First-principles data

In4B4P2Sb3As3 (Fmm2, orthorhombic) / DFT (LDA) (remark: doubtful: it includes the strain energy of another functional's geometry) / mixing enthalpy with respect to P-4m2 In2B2PSb3 and P-4m2 In2B2PAs3 -2.154 meV/atom